Calculated properties

V₂Nb₂Ta₃N₇ (P3m1, no. 156), W_Ta (site 2 of 3), 8.33% W-doped / r2SCAN meta-GGA / unit-cell parameter a: 2.894 angstrom / lattice parameter c: 19.65 angstrom / mean dopant-site bond length (CN = 6): 2.178 angstrom / volume change per atom: -0.252 %
Ta3InB2 (P63/mmc), neutral In vacancy, 36-atom cell, from the pure elements / MS-B86bl (remark: doubtful: it includes the strain energy of another functional's geometry) / ΔEf: 3.38 eV
ordered Ba₀.₅Sr₀.₅AgZn (P-3m1, no. 164) / GGA-PBEsol / ΔHf: -0.23 eV/atom
ordered Mg₂Si₀.₇₅Ge₀.₂₅ (Pm-3m, no. 221) / r2SCAN meta-GGA / V/N: 21.2 Å³ per atom